DFT-r2SCAN run on Rb2CdF4 (I4/mmm, no. 139), (001) biaxial strain, ε = -0.8% finished: low-frequency dielectric constant = 9.6
DFT-PBEsol run on ZnGaAlSO3 (P1) finished: low-frequency dielectric constant = 7.8
DFT-PBEsol run on LiNbOsPb (F-43m, no. 216) finished: low-frequency dielectric constant = 49.5
DFT-PBEsol run on Ba2CN2Br2 (C2/m, no. 12), (001) biaxial strain, ε = -0.5% finished: low-frequency dielectric constant = 8.2
DFT-r2SCAN run on RbY2InS4 (P-6m2), +2% biaxial strain in the (11-20) plane finished: low-frequency dielectric constant = 20.4
DFT-PBEsol run on Li3Cl2At (Imm2, no. 44), (001) biaxial strain, ε = +2.4% finished: low-frequency dielectric constant = 6.0
DFT-r2SCAN run on Ca2Br7Cl (P1, no. 1) finished: low-frequency dielectric constant = 13.3
DFT-PBEsol run on InAl4NAs4 (Imm2, no. 44) (remark: doubtful) finished: low-frequency dielectric constant = 15.9